crystal	symmetry	case	functional	remark	result
Li2MnSiO4	Pmn21	-	r²SCAN+U	-	overpotential of oxygen evolution 0.97 V; free energy of the step from OH to O 2.20 eV; free energy of adsorbed OH 0.43 eV; distance from 1.6 eV of the free energy of the step from OH to O 0.60 eV
tetragonal BiOBr	P4/nmm	-	r²SCAN+rVV10	-	magnetic moment 0.00 μB per atom
SnGeTeS	P63mc	-	r²SCAN	-	density 5.11 g/cm³; energy above competing phases 48 meV/atom; cohesive energy 3.31 eV/atom
Ti11GeSi4	I422, No. 97	neutral vacant Ti site (Vac_Ti), Ti-rich	r²SCAN	-	formation energy 0.15 eV
strontium gallium vanadium oxide Sr3Ga2V3O12	Ia-3d, No. 230	-	HSE	-	computed least direct gap 2.74 eV; computed band gap with spin-orbit coupling 2.72 eV
BeSi3As2	Cmc21, No. 36	-	HSE06 with spin-orbit coupling	-	excess of the least direct gap over the band gap by HSE06 with spin-orbit coupling 0.05 eV; narrowing of HSE06's band gap by spin-orbit coupling 0.08 eV
K2NH2	C2, No. 5	(11-1) face	r²SCAN+rVV10	perhaps lowered by a distortion	surface energy 0.18 J/m²
chalcopyrite CuBS2	-	-	DD-r²SCANH with spin-orbit coupling	-	excess of the least direct gap over the band gap by DD-r2SCANH 0.00 eV